Calculated properties

Compound & Space group & expt. & Functional & Remark & E$_{form}$ [eV/atom] \\
\hline
Co2 O7 P2 & P2$_{1}$/c & - & optB88-vdW & doubtful: it includes the strain energy of another functional's geometry & -1.77 \\
Cu2 O4 S1 & P2/c & Cu2 O4 S1 (Fddd): formation enthalpy -748 kJ/mol (298.15 K) & MACE-MPA-0+D3(BJ) (machine-learned potential) & - & -0.91 \\